Simulation summary

| Formula | Space group | System | Theory | Result |
|---|---|---|---|---|
| C2 Si1 Ti1 | P3m1, #156 | +2% (0001) biaxial strain, out-of-plane dimension fixed | DFT-PBE | energy relative to the unstrained structure 12.43 meV per atom; mean in-plane stress σ$_∥$ (positive = tensile) 8.196 GPa |
| Hf1 Mo1 N2 | P$\bar{6}$m2, #187 | +1.5% shear, axes [11$\bar{2}$0] and [0001] | DFT (LDA) | DOS within ~0.2 eV of E$_F$ 0.289 states/eV per atom; mean Fermi velocity ⟨v$_F$⟩ 2.565 10⁵ m/s; energy relative to the unstrained structure 1.553 meV per atom; shear stress component 3.104 GPa |
| Ga1 S1 Sb1 Te2 | R3m, #160 | - | PET-OMat-S+D3(BJ) (machine-learned potential) | volume per atom 26.2 Å³/atom |
| ordered Mg$_{0.2}$Zn$_{0.8}$S | R3m, #160 | - | DFT-PBE | lattice parameter a 3.883 Å; cell parameter along the c axis 47.66 Å; calculated density 3.572 g/cm3; ⟨d$_{NN}$⟩ 2.365 Å; shortest S–neighbor distance in the first coordination shell 2.355 Å; maximum first-shell S–neighbour separation r$_{max}$ 2.472 Å |
| Mo2 Nb1 S8 Ti1 | P3m1, #156 | - | vdW-DF-C09 | DOS within ~0.4 eV of E$_F$ 0.283 states/eV per atom |
| ordered NbS$_{1.5}$Se$_{0.5}$ | P3m1, #156 | - | PBE+D3(BJ) | formation energy per atom -1.08 eV/atom |
| ordered ZnSn$_{0.5}$Si$_{0.25}$Ge$_{0.25}$O$_3$ | R3, #146 | 5 GPa | rigid-ion Morse (force field) | volume per atom 9.8 Å³/atom |
| ordered In$_{0.5}$GaAl$_{0.5}$O$_3$ | R3, #146 | uniaxially strained by -1% along [0001] | HSE06@PBE | calculated smallest direct gap 4.154 eV |
| S5 Se1 Sn3 | P3m1, #156 | - | SevenNet-l3i5+D3(BJ) (machine-learned potential) | lowest optical phonon frequency at Γ (imaginary shown as negative) 22.69 cm^-1 |
| Ir1 Pt1 | R$\bar{3}$m, #166 | (10$\bar{1}$0) biaxial strain, ε = +3% | r²SCAN+rVV10 | volume per atom 15.2 Å³/atom |
| B6O | R-3m | +0.8% uniaxial strain along [1-100] | DFT-PBEsol | energy relative to the unstrained structure 0.758 meV per atom; σ$_{uniaxial}$ (tensile > 0) 4.407 GPa |
| La1 Mn1 Si1 | P4/nmm, #129 | spin-unpolarized | DFT-r2SCAN | DOS within ~0.4 eV of E$_F$ 1.210 states/eV per atom |